Simulation summary

- amorphous form of InGaZnO$_{4}$, O atom (bonded to 2 In, 1 Ga and 1 Zn; 2.06 Å from the defect) at an O vacancy with one H 4.2 Å away (charge -1; as H on metal; the missing O was bonded to 2 In, 1 Ga and 1 Zn; the metals nearest to the vacant site are In at 1.6 Å, In at 2.0 Å, Zn at 2.2 Å, Ga at 3.3 Å and Ga at 3.4 Å): HSE06 on r2SCAN geometries (remark: such values missed their lab check; a learned potential made the glass; metals trap two of the electrons, and in HSE06 such forms are almost never as stable as charge +1) oxygen-17 quadrupolar coupling C_Q 1.95 MHz
- amorphous oxide of In and Zn in the atomic ratio 2:1, O atom (bonded to 3 In and 1 Zn; to 3 In without the defect; 2.70 Å from the defect) at interstitial H (charge -1; as H on metal; nearest metals In at 2.0 Å, In at 2.1 Å, In at 2.8 Å, In at 3.0 Å and Zn at 3.0 Å): LAK on r2SCAN geometries (remark: such values missed their lab check; a learned potential made the glass; usually not the lowest form at this charge; includes a lasting rearrangement of the glass) oxygen-17 quadrupolar coupling C_Q 1.93 MHz